Computed values

1. Na₂BeGeSe₄ (space group I4̄), neutral selenium antisite on the sodium site (Se(Na)) (site 2 of 2), 32-atom cell: HSE06 hybrid DFT (remark: doubtful) net spin moment of the cell 1 μB, largest spin moment on one atom 0.366 μB
2. reidite (ZrSiO₄), hydrogen-for-oxygen substitution (H(O)), 1 in 16: DFT (PBEsol) net spin moment of the cell 1 μB, largest spin moment on one atom 0.218 μB
3. GdTaO4 (space group P2/c), Ti substituting for Ta, 25% Ti: PBEsol+SOC (remark: doubtful) net spin moment of the cell 26.82 μB, largest spin moment on one atom 6.723 μB, largest orbital moment on one atom, in size 0.007 μB
4. tetragonal spinel GeCu₂O₄, niobium-for-copper substitution (Nb(Cu)), 1 in 8: vdW-DF2 (remark: doubtful) net spin moment of the cell 0.409 μB, largest spin moment on one atom 0.531 μB
5. wolframite-type InVO4 (space group P2/c), Cu substituting for In, 1 in 4: DFT-LDA net spin moment of the cell 1.997 μB, largest spin moment on one atom 0.761 μB
6. GaAl₄N₂P₃ (space group I4̄m2), zinc-for-aluminum substitution (Zn(Al)) (site 1 of 2), 1 in 20: r2SCAN meta-GGA (remark: doubtful) net spin moment of the cell 0.333 μB, largest spin moment on one atom 0.037 μB
7. SrSnS₃ (space group Cmcm), antimony-for-sulfur substitution (Sb(S)) (5-fold site), 1 in 18: TASK net spin moment of the cell 1 μB, largest spin moment on one atom 0.382 μB
8. coesite (SiO₂), hydrogen-for-oxygen substitution (H(O)) (site 2 of 5), 1 in 16: r2SCAN meta-GGA net spin moment of the cell 1 μB, largest spin moment on one atom 0.105 μB
9. Ge (space group P3̄m1), substitutional chromium impurity (Cr(Ge)), 1 in 36: r²SCAN+rVV10 (remark: doubtful: the moment doesn't fit the electron count, so bands are partly filled on this k-mesh) net spin moment of the cell 2.588 μB, largest spin moment on one atom 3.039 μB
10. Fe₂AlGe (space group Fm3̄m), silicon-for-germanium substitution (Si(Ge)), 1 in 8: DFT (PBEsol) (remark: doubtful) net spin moment of the cell 0.003 μB
11. WMoS₂Te₂ (space group R3m), nitrogen-for-sulfur substitution (N(S)) (next to 3 Mo), 1 in 8: rVV10 (remark: doubtful: the moment doesn't fit the electron count, so bands are partly filled on this k-mesh) net spin moment of the cell 0.556 μB, largest spin moment on one atom 0.084 μB
12. La₂Ni₂O₅ (space group C2/c), nitrogen-for-oxygen substitution (N(O)) (4-fold site), 1 in 20: r²SCAN+rVV10 net spin moment of the cell 7 μB, largest spin moment on one atom 1.548 μB